{"formula": "AlSb on Ga3InSb4 (ε = +0.9%) with cation-first stacking", "xc": "PBEsol", "magnitude of the barrier strain [%]": 1.81}
{"formula": "Al3GaSb4 on Ga3InAs2Sb2 (ε = +0%) with cation-first stacking", "xc": "PBEsol", "magnitude of the barrier strain [%]": 2.54}
{"formula": "Ga3InPAs3/Ga2AsSb (anion first, ε = −1% in Ga2AsSb)", "xc": "PBEsol", "magnitude of the barrier strain [%]": 2.01}
{"formula": "InP on GaAs (ε = +2.5%) with cation-first stacking", "xc": "PBEsol", "magnitude of the barrier strain [%]": 1.30}
{"formula": "Al2Ga2AsSb3 on GaIn3P2As2 (ε = +1%) with cation-first stacking", "xc": "PBEsol", "magnitude of the barrier strain [%]": 1.42}
{"formula": "GaInAs2 on GaAs at −0.4% strain, cation first", "xc": "PBEsol", "magnitude of the barrier strain [%]": 4.02}
{"formula": "In4P3As on InAs (ε = +0.1%) with cation-first stacking", "xc": "PBEsol", "magnitude of the barrier strain [%]": 2.75}
{"formula": "CdS on Ga3InAs4 (ε = +0.8%) with cation-first stacking", "xc": "PBEsol", "magnitude of the barrier strain [%]": 0.191}
{"formula": "AlInP2 on GaInAs2 (ε = +0%) with cation-first stacking", "xc": "PBEsol", "magnitude of the barrier strain [%]": 3.52}
{"formula": "AlAs on Ga3InAs3Sb at −1.5% strain, anion first, with Al–P pairs", "xc": "PBEsol", "magnitude of the barrier strain [%]": 2.03}
{"formula": "MgCdSe2 on In2PAs (ε = +1.5%) with cation-first stacking", "xc": "PBEsol", "magnitude of the barrier strain [%]": 1.04}
{"formula": "AlIn3P4/AlGa3As2Sb2 (anion first, ε = −0.5% in AlGa3As2Sb2)", "xc": "PBEsol", "magnitude of the barrier strain [%]": 1.53}
{"formula": "InP/InAs (anion first, ε = −2.2% in InAs)", "xc": "PBEsol", "magnitude of the barrier strain [%]": 1.28}
{"formula": "GaInPAs on Ga3InAs4 (ε = +0%) with cation-first stacking", "xc": "PBEsol", "magnitude of the barrier strain [%]": 0.0173}
{"formula": "AlSb on GaSb at −2% strain, cation first", "xc": "PBEsol", "magnitude of the barrier strain [%]": 2.73}
{"formula": "AlIn3As4 on AlGaAsSb (ε = +0.7%) with cation-first stacking", "xc": "PBEsol", "magnitude of the barrier strain [%]": 0.693}